formula & symmetry & system & theory & remark & result \\
\hline
Hf6In2S & Fm-3m & (111) surface, 10.5 Å film & DFT-HSE06 & doubtful: it includes the strain energy of another functional's geometry & surface energy per unit area 2.1 J m-2 \\
IrPdNi4Ge4Si2 & I4mm & - & DFT-PBEsol & - & bulk modulus K 161 GPa \\
AuAsTe & C2/m & (100) surface, 5.7 Å film & DFT-HSE06 & doubtful: this k-mesh is coarse for a metal & CBM depth below vacuum 3.7 eV \\
Y9Cu2Pd22Au3 & P1 & close pair & DFT-PBEsol & - & shortest Cu···Cu pair distance d_min 2.487 Å \\
AgInSn & P2/m & - & optPBE-vdW & doubtful & density of states within about 0.2 eV of the Fermi energy 0.432 states/eV per atom \\
PbAt2 & R-3m & atomically thin sheet, thickness 1 layer & DFT-HSE06 & - & calculated band gap 2.7 eV \\
ZrTi5C6 & C2/m & N incorporated on the C sublattice (site 1 of 2), 1 out of 18 & DFT-r2SCAN & - & lattice constant a 5.380 Å; b-axis lattice constant 9.331 Å; c lattice constant 5.378 Å; doped-site bond distance d_avg, averaged over the 6 nearest neighbours 2.199 Å; volumetric strain based on volume per atom -0.377 % \\
Pt7Cu & Fm-3m & Mg incorporated on the Cu sublattice, 1 out of 4 & MS1 & doubtful: it includes the strain energy of another functional's geometry & ΔE_sub -2.2 eV \\
MgAu2Bi (110) & P4/mmm & 12.1 Å thick film & DFT-r2SCAN & doubtful & density of states within about 0.2 eV of the Fermi energy 0.305 states/eV per atom \\
BaPbHf2O6 & Amm2 & Sn substituting for Pb, 1 in 4 & DFT-PBEsol & - & calculated width of the largest electronic gap close to EF 3.224 eV; calculated E_LUMO − E_HOMO 3.224 eV \\
Be3CuS4 & P-43m & - & RPA@r2SCAN & - & energy relative to the composition-weighted average of BeS and CuS in their F-43m forms 95.40 meV/atom \\
TaNb7P8 & Amm2 & neutral Nb vacancy (site 4 of 5), 32-atom cell & DFT-PBEsol & - & calculated E_LUMO − E_HOMO 0.000 eV \\
ordered CdS0.875Se0.125 & Pmm2 & neutral Cd vacancy defect (site 5 of 6), 32-atom supercell, referenced to the pure elements & WC & doubtful: it includes the strain energy of another functional's geometry & E_f 3.7 eV \\
VPd5Cu4 & P4/mmm & (110) surface, 8.5 Å film & DFT-HSE06 & - & net spin moment 0.3 Bohr magnetons per atom \\
Cu2ZnSnSeSTe2 & Cm & - & DFT-HSE06 & doubtful: it includes the strain energy of another functional's geometry & energy relative to the composition-weighted average of Cu2ZnSnSe2Te2 and Cu2ZnSnS2Te2 in their Fmm2 forms -1.385 meV/atom \\
V3Ir (110) & Fm-3m & 10.5 Å thick film & vdW-DF-cx & - & density of states within about 0.2 eV of the Fermi energy 0.954 states/eV per atom \\
Ta2IrCo2 & P4/mbm & - & SCAN+rVV10 & - & density of states within about 0.4 eV of the Fermi energy 0.810 states/eV per atom \\
VCr5 & Cmmm & neutral Cr vacancy defect (next to 4 Cr and 4 V), 24-atom host supercell & LAK & - & density of states within about 0.4 eV of the Fermi energy 0.653 states/eV per atom \\
SrPtZn (11-20) & P-6m2 & 10.8 Å thick film & DFT-r2SCAN & - & workfunction 3.1 eV \\
BaPd2Ga & Pmmn & neutral Ba vacancy defect, 32-atom supercell, referenced to the pure elements & DFT-r2SCAN & - & E_f 3.2 eV \\
HfTi3O8 & Cm & neutral Ti vacancy (site 2 of 3), 36-atom cell & DFT-r2SCAN & - & calculated E_LUMO − E_HOMO 0.487 eV \\
CuC3NH4I & P-1 & atomically thin sheet, thickness 1 layer & HSE06+D3 & - & thickness t measured between outermost atomic centres 5.268 Å; lattice constant a 4.236 Å; b-axis lattice constant 9.013 Å \\
FeCoZn & I4mm & - & PBEsol+DMFT & - & largest screened d-shell local moment in the paramagnetic phase 2.141 Bohr magnetons; largest instantaneous d-shell magnetic moment 2.482 Bohr magnetons \\
Ti2VCN2 & I4/mmm & neutral vanadium vacancy defect, 30-atom host supercell & r2SCAN+rVV10 & - & density of states within about 0.4 eV of the Fermi energy 0.280 states/eV per atom \\
Fe2Co3Pd3 & P3m1 & (11-20) surface, 4.0 Å film & HISS & doubtful & workfunction 4.1 eV \\
TaTi2C2Si & P-3m1 & neutral N in an interstitial position, 48-atom supercell, referenced to the pure elements & WC & doubtful: it includes the strain energy of another functional's geometry & E_f -1.5 eV \\
CsMgTlF4 & I4mm & - & DFT (LDA) & - & volume 16 Å³ per atom \\
HfNiSi & F-43m & - & DFT-PBEsol & doubtful & one-third of the trace of the high-frequency dielectric tensor 19.63; mean long-wavelength refractive index 4.430 \\
RbCdBiBr5Cl & P1 & - & DFT-HSE06 & - & volume 39 Å³ per atom \\
Ba2RuIrGa6 & Fm-3m & Al incorporated on the Ga sublattice, 1 out of 24 & DFT-PBEsol & - & density of states within about 0.4 eV of the Fermi energy 0.363 states/eV per atom \\
hcp Co & P63/mmc & substitutional Be, 1 out of 36 & DFT-r2SCAN & - & lattice constant a 2.468 Å; c lattice constant 4.003 Å; doped-site bond distance d_avg, averaged over the 12 nearest neighbours 2.440 Å; volumetric strain based on volume per atom -0.244 % \\
B3InSb3As & Pmm2 & - & optPBE-vdW & - & density of states within about 0.4 eV of the Fermi energy 0.238 states/eV per atom \\